Calculated properties

GW (G₀W₀@PBE) predicts that OsSnTe [Pmn2$_1$] has a calculated smallest direct gap of 1.124 eV.

SCAN predicts that Mo4AlSe8 [R3m] (remark: doubtful: it includes the strain energy of another functional's geometry) has an energy relative to the F-43m structure of -9.96 meV/atom.

PET-OMat-S (machine-learned potential) gives V4C3N [Pm-3m] (remark: without LO-TO splitting) a highest zone-center phonon of 657 cm-1.

DFT (PBEsol) predicts that CdHgSe2 [R3m] (-3% biaxial strain in the (0001) plane, other dimensions held) has a calculated band gap of 0.00 eV.